When (cyclopentadienyl)trimethoxohafnium adsorbed on a full inhibitor layer of butanethiol (bound by BuSH + OH* → C4H9S* + H2O; 3.3 per nm²), less one molecule per cell, on amorphous HfO2 with 6.7 OH/nm² (1.19 nm² slab cell, gas phase at 10 Pa) is calculated with transition-state theory on r2SCAN+rVV10 (remark: not checked against measurements; one patch of a glass that a learned potential made; with estimated vibrations), the log10 of the equilibrium fractional coverage by the intact molecule at 250 °C, ignoring reactions is -2.9.